First-principles data

## CH₃Br on the Al/Sc-terminated (111) surface of Al₃Sc
rev-vdW-DF2 results
nearest surface Sc distance from adsorbate Br: 2.81 Å
C–H bond distance in the adsorbate: 1.09 Å
C–Br bond distance in the adsorbate: 1.99 Å